Calculated properties

| compound | symmetry | functional | result |
|---|---|---|---|
| TaSc$_2$MgN$_4$ | P2/m | r2SCAN meta-GGA | N(E$_F$) including spin-orbit coupling 0.15 per eV per atom; spin-orbit-corrected cohesive energy E$_{coh}$ 6.31 eV per atom |
| Pb$_2$GeSbS$_5$ | Cmc2$_1$ | r2SCAN+rVV10 | N(E$_F$) including spin-orbit coupling 0.12 per eV per atom |
| InAuTi | P6$_3$/mmc | r2SCAN meta-GGA | N(E$_F$) including spin-orbit coupling 0.43 per eV per atom |
| Sr2YSnO6 | P21/c | r2SCAN meta-GGA | N(E$_F$) including spin-orbit coupling 0.54 per eV per atom |
| SnAuSm | P6$_3$mc | r2SCAN meta-GGA | N(E$_F$) including spin-orbit coupling 0.14 per eV per atom |
| BaAuAlSn2 | I4mm | r2SCAN meta-GGA | N(E$_F$) including spin-orbit coupling 0.33 per eV per atom |
| VRhIr2 | Ama2 | r2SCAN meta-GGA | N(E$_F$) including spin-orbit coupling 0.42 per eV per atom; spin-orbit-corrected cohesive energy E$_{coh}$ 6.19 eV per atom |
| Zn$_2$Rh$_2$W | Cmmm | r2SCAN meta-GGA | N(E$_F$) including spin-orbit coupling 0.42 per eV per atom; spin-orbit-corrected cohesive energy E$_{coh}$ 4.46 eV per atom |